DFT results

Q: What does r²SCAN+rVV10 shifted to the HSE06 gap give for Hg$_{3}$SnO$_{2}$F$_{6}$ [No. 164]?
A: The refractive index n (λ → ∞) is 1.71, the high-frequency dielectric constant ε$_{∞}$ is 2.93, the index of refraction n for 589 nm light is 1.74, the long-wavelength birefringence is 0.153, the birefringence at 589 nm is 0.171 and the Abbe number V$_{d}$ is 28.

Q: What does r2SCAN meta-GGA give for TiMnPt$_{6}$ [No. 123]?
A: The reflectance dip wavelength is 420 nm and the R$_{min}$ at the reflectivity dip is 61 %.

Task: estimate the r²SCAN+rVV10 result for C18H32O22Y2 [P-1].
Answer: number of 2p electrons per oxygen atom in filled states 4.8 and occupied O 2p band center relative to the valence band maximum -3.46 eV

Task: estimate the r²SCAN+rVV10 result for K$_{3}$BiAs$_{6}$Se$_{12}$ [No. 147].
Answer: hole eff. mass (ab plane) 2.5 m_0 and c-axis hole mass m$_{h}$,c 0.65 m_0